DFT results

CdMgSe2 [P3m1]; r2SCAN; hole mass (harmonic mean over directions) 0.512 m_e
MgGa2Te4 [Aem2]; AM05; hole mass (harmonic mean over directions) 0.293 m_e
Sr2MgH6 [P-3m1], -1% uniaxial strain along [11-20]; mBEEF (remark: doubtful); hole mass (harmonic mean over directions) 0.902 m_e
SnSO3 [P2_1/m, No. 11], on the lattice of PbSO3; r2SCAN; hole mass (harmonic mean over directions) 1.327 m_e
GeHBr3 [P6_3, No. 173]; LDA; hole mass (harmonic mean over directions) 2.107 m_e
C16H6F4N2O2 [P21/c]; rVV10 (remark: doubtful); hole mass (harmonic mean over directions) 5.217 m_e
BaSrZr2O6 [R3m]; PBEsol (remark: doubtful); hole mass (harmonic mean over directions) 1.322 m_e
IrAsTe [Pca2_1, No. 29]; WC; hole mass (harmonic mean over directions) 0.327 m_e
C7H7NO2Se4 [P2_1/c, No. 14]; r2SCAN+D3(BJ); hole mass (harmonic mean over directions) 2.628 m_e
Pb7SSe4Te2 [R-3m, No. 166], +1.6% uniaxial strain along [11-20]; r2SCAN; hole mass (harmonic mean over directions) 0.141 m_e; energy relative to the unstrained cell 1.307 meV/atom; uniaxial stress, positive in tension 0.879 GPa
C8H4P2 [P2_1/c, No. 14]; r2SCAN+D3(BJ) (remark: doubtful: it relaxed to a cell whose proportions differ from the given one's by over 8%); hole mass (harmonic mean over directions) 1.571 m_e
ordered BeZnTe0.5S1.5 [Cm, No. 8]; GLLB-SC (remark: doubtful); hole mass (harmonic mean over directions) 0.376 m_e